{"formula": "t-phase ZrO2 (P42/nmc) with 18.8% Bi (cation-site basis) and 4.69% compensating O vacancies (O-site basis)", "case": "relaxed lattice parameters and positions (zero stress), one Zr26Bi6O61 SQS, no configurational averaging", "xc": "r²SCAN+rVV10", "effective coordination number of bismuth": 5.8, "average bond distance of Bi to its bonded neighbors [Å]": 2.298, "effective coordination number of zirconium": 6.6, "average bond distance of Zr to its bonded neighbors [Å]": 2.154, "effective coordination number of oxygen": 3.3, "average bond distance of O to its bonded neighbors [Å]": 2.169}
{"formula": "bismuth-doped Hf0.5Zr0.5O2 in the polar Pca2_1 phase, Bi on 12.5% of cation sites with compensating V_O on 3.12% of O sites", "case": "relaxed lattice parameters and positions (zero stress), one Hf14Zr14Bi4O62 SQS, no configurational averaging", "xc": "r²SCAN+rVV10", "effective coordination number of bismuth": 5.6, "average bond distance of Bi to its bonded neighbors [Å]": 2.287, "effective coordination number of hafnium": 6.5, "average bond distance of Hf to its bonded neighbors [Å]": 2.126, "effective coordination number of zirconium": 6.3, "average bond distance of Zr to its bonded neighbors [Å]": 2.133}